When a Vac_O^{0} center (site 6 of 8) in monoclinic Mg2CdZnO4 (Pm, no. 6) (supercell size: 64 atoms, reference: pure elements) is calculated with DFT (PBEsol), the defect formation energy is 4.36 eV.
We ran WC on a sheet of NbSe5 (remark: doubtful) and found that its work function is 4.29 eV.
When monoclinic In2GaS4 (P21/m, no. 11) is calculated with rev-vdW-DF2, the energy of formation is -0.63 eV per atom.
We ran HISS on the (110) surface of RbNa2Bi (Fm-3m) (16.9 Å film) and found that its electron affinity is 2.49 eV.
We ran r2SCAN meta-GGA on a (110)-oriented surface of tetragonal V5Al4 (I4/mmm, no. 139) (18.4 Å thick film) and found that its work function is 4.64 eV.
We ran r2SCAN meta-GGA on a neutral H interstitial in CsMnCl3 (Pm-3m) (30-atom cell) and found that its largest shift of a host atom is 0.463 Å.
When a (100)-oriented surface of tetragonal K2PtH4 (P42/mnm, no. 136) (8.3 Å thick film) is calculated with HSE06 hybrid DFT, the distance between the film's outermost nuclei is 7.683 Å and the shortest distance between two atoms is 1.640 Å.
We ran HSE06 hybrid DFT on a Bi_La^{0} center in monoclinic BaLaNiBiO6 (Cm, no. 8) (supercell size: 40 atoms, reference: pure elements) (remark: doubtful: it includes the strain energy of another functional's geometry) and found that its defect formation energy is 6.39 eV.
When tetragonal Fe2NiPt (P4/mmm, no. 123) is calculated with MS1, the density of states within about 0.4 eV of the Fermi level is 0.612 states/eV per atom, the spin polarisation near the Fermi level is -37.53 % and the largest spin moment on one atom is 2.928 μB.
We ran r2SCAN meta-GGA on a Co_Fe center (next to 8 Fe) in D03 Fe3Ga (1 of 24 replaced) and found that its lattice constant a is 5.791 Å, its mean distance from the doped site to its 8 nearest neighbours is 2.480 Å and its change in volume per atom is -0.169 %.
We ran r2SCAN meta-GGA on hexagonal LiSrP (P-6m2, no. 187) and found that its lattice constant a is 4.284 Å and its lattice constant c is 4.249 Å.
When hexagonal Sr2Mg6Zn3 (P-62m, no. 189) is calculated with DFT (PBEsol), the theoretical band gap is 0.00 eV.
We ran PET-OMat-S (machine-learned potential) on tetragonal YRhAu2 (I4/mmm, no. 139) and found that its bulk modulus is 131 GPa.
When a Vac_Ir^{0} center (site 2 of 2) in orthorhombic Y2Ir4RhB4 (Fmmm, no. 69) (33-atom supercell) is calculated with r2SCAN meta-GGA, the density of states within about 0.4 eV of the Fermi level is 0.238 states/eV per atom.
When a (100)-oriented surface of monoclinic RuNiGeSi (P21, no. 4) (13.9 Å thick film) is calculated with DFT (PBEsol), the theoretical band gap is 0.00 eV.
When a Ca_i^{0} center in tetragonal CaPt3P (I4mm, no. 107) (25-atom supercell) is calculated with AM05, the density of states within about 0.4 eV of the Fermi level is 0.379 states/eV per atom.
When a (10-10)-oriented surface of rhombohedral Mo3Co3Al2 (R32, no. 155) (10.0 Å thick film) is calculated with r2SCAN+rVV10 (remark: doubtful: it includes the strain energy of another functional's geometry), the surface energy is 2.66 J/m².
When tetragonal ScTiHf2Pd12 (I4/mmm, no. 139) is calculated with SevenNet-0 (machine-learned potential), the bulk modulus is 160 GPa.
We ran LDA+U on a sheet of UNI and found that its largest spin moment on one atom is 1.579 μB.
We ran HSE06 hybrid DFT on a (110)-oriented surface of tetragonal ScHfN2 (P4/mmm, no. 123) (11.2 Å thick film) and found that its theoretical band gap is 0.00 eV.
When a (11-20)-oriented surface of hexagonal Be2Hf (P6/mmm, no. 191) (9.4 Å thick film) is calculated with r2SCAN meta-GGA, the surface energy is 2.75 J/m².
When the (100) surface of Y2IrNiAl (Imm2) (4.1 Å film) is calculated with HSE06 hybrid DFT (remark: doubtful), the density of states within about 0.2 eV of the Fermi level is 0.492 states/eV per atom.
We ran r2SCAN meta-GGA on a Pb_In center in tetragonal HfPd2In (P4/mmm, no. 123) ((001) biaxial strain ε∥ = +1.6% (ordered-cell indexing), 1 of 8 sublattice sites) and found that its density of states within about 0.4 eV of the Fermi level is 0.467 states/eV per atom.
We ran MS0 on rhombohedral lutetium oxybromide (R-3m, no. 166) and found that its theoretical band gap is 4.37 eV.
We ran HSE06 hybrid DFT on a (101)-oriented surface of tetragonal silver aluminum diselenide (P42/m, no. 84) (17.2 Å thick film) and found that its ionization potential is 6.52 eV.
We ran r2SCAN meta-GGA on the (100) surface of YZrGe (I4/mmm) (8.2 Å film) and found that its mean distance to the nearest neighbour is 2.889 Å, its distance between the film's outermost nuclei is 6.452 Å and its shortest distance between two atoms is 2.842 Å.
We ran HSE06 hybrid DFT on a Vac_O^{0} center (site 1 of 3) in monoclinic K2S2O5 (P21/m, no. 11) (supercell size: 36 atoms, reference: pure elements) (remark: doubtful: it includes the strain energy of another functional's geometry) and found that its defect formation energy is 2.78 eV.
When an As_Ge center (5-fold site) in orthorhombic Ba2MgAu4Ge3 (C222, no. 21) (1 of 9 replaced) is calculated with DFT (PBEsol), the density of states within about 0.4 eV of the Fermi level is 0.416 states/eV per atom.
We ran r2SCAN meta-GGA on C substituting for N (site 2 of 3) in Mg3CrN4 (Pmn21) (1 in 16) and found that its net spin moment of the cell is 1 μB and its largest spin moment on one atom is 0.376 μB.
When an Ir_Pt center in C15 EuPt2 (1 of 16 replaced) is calculated with DFT (PBEsol), the substitution energy is 0.70 eV.
When a sheet of VTaCSe2 (P3m1) (2 layers) is calculated with DFT-LDA, the density of states within about 0.2 eV of the Fermi level is 0.225 states/eV per atom.
When a Cd_Al center in rhombohedral Ti3AlC (R-3m, no. 166) (1 of 7 replaced) is calculated with r2SCAN meta-GGA, the density of states within about 0.4 eV of the Fermi level is 0.622 states/eV per atom.